Computed values

BaTaO2N (P4/mmm), (201) surface / r2SCAN+rVV10 / ionization energy: 4.59 eV
(S, Y)-codoped Σ5(310) GB in Ir / DFT (PBE) / grain boundary energy: -2.15 J m-2 / energy of segregation: -2.78 eV per solute / embrittlement potency: 1.40 eV per solute / segregation energy of the least favorably bound solute: -2.44 eV
GaAs, doped with 10^16.1 cm⁻³ C, grown at 500 °C with anion share 0.2 and 10^−1 bar of hydrogen, annealed at 400 °C / VASP (PBEsol) / decimal logarithm of the hole number density per cubic centimetre: 16.50 / log10 of the solubility limit in cm⁻³: 10.78 / chemical potential excess over saturation: 0.817 eV
hexagonal IrScAs (P-62m, hexagonal), (11-21) surface plane / RPBE / RPBE dissociative adsorption energy of CH4 (adjacent fragments): 0.00 eV
tetragonal Pb2Al10Mn7 (P4/nmm, tetragonal), (001) surface plane / RPBE / adsorption energy of atomic chlorine at the GGA-RPBE level: -0.51 eV
hexagonal PdNdSb (P63/mmc, hexagonal) / r2SCAN meta-GGA (remark: 4f moments left out) / net magnetic moment μ: 0.00 μB per atom
monoclinic TaAlO4 (P2/c, monoclinic), (010) surface plane / r2SCAN meta-GGA / ionization energy: 7.49 eV
HfO2: polar orthorhombic HfO2 with 1 Al and 3 H added, and 1 Hf removed, structure fab42d / our DFT code (PBEsol) / energy relative to the initial configuration: 0.56 eV